{"compound": "Al16P8I13Br11", "space_group": "P1", "method": "r²SCAN", "crystal density [g/cm³]": 3.54, "energy above the lowest-energy combination of other phases [meV atom⁻¹]": 58, "energy of cohesion [eV per atom]": 3.26}
{"compound": "KLi8CuCo5Si5O20", "space_group": "Pc", "method": "r²SCAN+U", "crystal density [g/cm³]": 3.44, "energy above the lowest-energy combination of other phases [meV atom⁻¹]": 28}
{"compound": "Sc3Ti5N8", "space_group": "R-3m", "method": "r²SCAN", "crystal density [g/cm³]": 5.01, "energy above the lowest-energy combination of other phases [meV atom⁻¹]": 8, "energy of cohesion [eV per atom]": 6.64, "electronic density of states at the Fermi level N(EF) [per eV per atom]": 0.36}
{"compound": "K(HNO3)2(NO3)", "space_group": "P1", "method": "r²SCAN+rVV10", "crystal density [g/cm³]": 2.08, "energy above the lowest-energy combination of other phases [meV atom⁻¹]": 10, "energy of cohesion [eV per atom]": 3.74}
{"compound": "Sr6Ru5O18", "space_group": "P21/c", "method": "r²SCAN", "crystal density [g/cm³]": 6.05, "energy above the lowest-energy combination of other phases [meV atom⁻¹]": 3, "energy of cohesion [eV per atom]": 5.30, "electronic density of states at the Fermi level N(EF) [per eV per atom]": 0.10}
{"compound": "Rb3Al3TiO8", "space_group": "Pnma", "method": "r²SCAN+rVV10", "crystal density [g/cm³]": 3.42, "energy above the lowest-energy combination of other phases [meV atom⁻¹]": 6, "energy of cohesion [eV per atom]": 5.72}
{"compound": "Sc3Zr3Ni2", "space_group": "Cm", "method": "r²SCAN", "crystal density [g/cm³]": 5.38, "energy above the lowest-energy combination of other phases [meV atom⁻¹]": 61, "energy of cohesion [eV per atom]": 5.02, "electronic density of states at the Fermi level N(EF) [per eV per atom]": 0.96}
{"compound": "Cs2Ba4Sc20Hf2Ge6N17", "space_group": "I4/mmm", "method": "PBEsol", "crystal density [g/cm³]": 5.19, "energy above the lowest-energy combination of other phases [meV atom⁻¹]": 99, "electronic density of states at the Fermi level N(EF) [per eV per atom]": 0.17}
{"compound": "Cu5TeS2", "space_group": "Cmc21", "method": "r²SCAN", "crystal density [g/cm³]": 5.93, "energy above the lowest-energy combination of other phases [meV atom⁻¹]": 28, "energy of cohesion [eV per atom]": 3.62, "electronic density of states at the Fermi level N(EF) [per eV per atom]": 0.42}
{"compound": "Ta7Se2S", "space_group": "Cm", "method": "r²SCAN", "crystal density [g/cm³]": 12.67, "energy above the lowest-energy combination of other phases [meV atom⁻¹]": 48, "energy of cohesion [eV per atom]": 6.87, "electronic density of states at the Fermi level N(EF) [per eV per atom]": 0.45}
{"compound": "K5Bi4InTeS9", "space_group": "R3m", "method": "r²SCAN+rVV10", "crystal density [g/cm³]": 4.79, "energy of cohesion [eV per atom]": 3.32}
{"compound": "LaZr2N3", "space_group": "P-3m1", "method": "r²SCAN", "crystal density [g/cm³]": 7.33, "energy above the lowest-energy combination of other phases [meV atom⁻¹]": -6, "energy of cohesion [eV per atom]": 6.78, "electronic density of states at the Fermi level N(EF) [per eV per atom]": 0.29}
{"compound": "NaMn2V2(PO4)3", "space_group": "C2/c", "method": "r²SCAN+U", "crystal density [g/cm³]": 3.85, "energy above the lowest-energy combination of other phases [meV atom⁻¹]": 11}
{"compound": "Cr2Ge3O12", "space_group": "P21/c", "method": "r²SCAN+rVV10", "crystal density [g/cm³]": 5.21, "energy above the lowest-energy combination of other phases [meV atom⁻¹]": 106, "energy of cohesion [eV per atom]": 4.87}
{"compound": "Zn3SeO6", "space_group": "R-3", "method": "r²SCAN+rVV10", "crystal density [g/cm³]": 5.96, "energy above the lowest-energy combination of other phases [meV atom⁻¹]": 35, "energy of cohesion [eV per atom]": 3.74}
{"compound": "CuAlBPN4", "space_group": "I-4", "method": "r²SCAN", "crystal density [g/cm³]": 4.53, "energy of cohesion [eV per atom]": 5.25}
{"compound": "Ga4SnS7", "space_group": "Pc", "method": "r²SCAN", "crystal density [g/cm³]": 3.66, "energy above the lowest-energy combination of other phases [meV atom⁻¹]": -12, "energy of cohesion [eV per atom]": 3.70, "measured": "density 3.757 g/cm³ (monoclinic, calculated from X-ray cell)"}
{"compound": "Cd2RuCl6", "space_group": "R-3", "method": "r²SCAN+rVV10", "crystal density [g/cm³]": 4.35, "energy above the lowest-energy combination of other phases [meV atom⁻¹]": 29, "energy of cohesion [eV per atom]": 3.06}
{"compound": "NaSbO2(OH)2", "space_group": "P-1", "method": "r²SCAN+rVV10", "crystal density [g/cm³]": 4.00, "energy of cohesion [eV per atom]": 4.02}
{"compound": "Ga(NO2)3", "space_group": "R-3c", "method": "r²SCAN", "crystal density [g/cm³]": 2.01, "energy above the lowest-energy combination of other phases [meV atom⁻¹]": 200, "energy of cohesion [eV per atom]": 3.87}
{"compound": "BiFe2O5", "space_group": "Pbam", "method": "r²SCAN+U", "crystal density [g/cm³]": 6.91}
{"compound": "Fe2MnGa", "space_group": "P21/m", "method": "r²SCAN", "crystal density [g/cm³]": 7.73, "energy above the lowest-energy combination of other phases [meV atom⁻¹]": 20, "energy of cohesion [eV per atom]": 3.97, "electronic density of states at the Fermi level N(EF) [per eV per atom]": 0.42}
{"compound": "K2Zn7Sn2As8", "space_group": "P42/nmc", "method": "r²SCAN+rVV10", "crystal density [g/cm³]": 5.19, "energy above the lowest-energy combination of other phases [meV atom⁻¹]": 37, "energy of cohesion [eV per atom]": 2.69}
{"compound": "ZrTcN3", "space_group": "Cmcm", "method": "r²SCAN", "crystal density [g/cm³]": 7.33, "energy above the lowest-energy combination of other phases [meV atom⁻¹]": 147, "energy of cohesion [eV per atom]": 6.03, "electronic density of states at the Fermi level N(EF) [per eV per atom]": 0.46}
{"compound": "HgZn4Te3Se2", "space_group": "P1", "method": "r²SCAN+rVV10", "crystal density [g/cm³]": 6.19, "energy above the lowest-energy combination of other phases [meV atom⁻¹]": 31, "energy of cohesion [eV per atom]": 2.57}
{"compound": "Sr6WO6F6", "space_group": "R-3", "method": "r²SCAN+rVV10", "crystal density [g/cm³]": 5.08, "energy above the lowest-energy combination of other phases [meV atom⁻¹]": 56, "energy of cohesion [eV per atom]": 5.81}
{"compound": "W2Te3Se", "space_group": "Pm", "method": "r²SCAN+rVV10", "crystal density [g/cm³]": 9.00, "energy above the lowest-energy combination of other phases [meV atom⁻¹]": 17, "energy of cohesion [eV per atom]": 4.72, "electronic density of states at the Fermi level N(EF) [per eV per atom]": 0.17}
{"compound": "K2Pd2Se", "space_group": "I4/mmm", "method": "r²SCAN", "crystal density [g/cm³]": 4.74, "energy above the lowest-energy combination of other phases [meV atom⁻¹]": 301, "energy of cohesion [eV per atom]": 2.96}
{"compound": "CdIn2GeN4", "space_group": "Pmn21", "method": "r²SCAN+rVV10", "crystal density [g/cm³]": 6.87, "energy above the lowest-energy combination of other phases [meV atom⁻¹]": -3, "energy of cohesion [eV per atom]": 3.89}
{"compound": "NiZr2Te4", "space_group": "C2/m", "system": "no spin", "method": "r²SCAN", "crystal density [g/cm³]": 6.74, "energy of cohesion [eV per atom]": 4.47, "electronic density of states at the Fermi level N(EF) [per eV per atom]": 0.093}
{"compound": "CsTi6O6N3", "space_group": "P-31m", "method": "PBEsol", "crystal density [g/cm³]": 4.29, "energy above the lowest-energy combination of other phases [meV atom⁻¹]": 13, "electronic density of states at the Fermi level N(EF) [per eV per atom]": 0.44}
{"compound": "Pt15RuS16", "space_group": "I-4", "method": "r²SCAN", "crystal density [g/cm³]": 10.68, "energy of cohesion [eV per atom]": 4.81}